[HSE06 on r2SCAN geometries] amorphous InGaZnO4 quenched at 270 K/ps, O atom (neighbours Ga at 1.83 Å (which has 4 O), In at 2.15 Å (4 O), In at 2.22 Å (6 O), In at 2.31 Å (5 O); 2.43 Å from the defect) at an O vacancy (charge +1; the missing O was bonded to 2 In, 1 Ga and 1 Zn; nearest metals In at 1.9 Å, Zn at 2.3 Å, In at 2.8 Å, Ga at 3.3 Å and Ga at 3.4 Å) (remark: not checked against measurements; a learned potential made the glass; it may ionize in a larger cell; this form is never the stable one in HSE06): isotropic component of the ¹⁷O hyperfine tensor = -97.0 MHz, ¹⁷O HFC tensor principal value of least magnitude = -83.0 MHz, oxygen-17 principal hyperfine parameter A of intermediate magnitude = -83.0 MHz, largest-magnitude principal component of the oxygen-17 hyperfine interaction = -124 MHz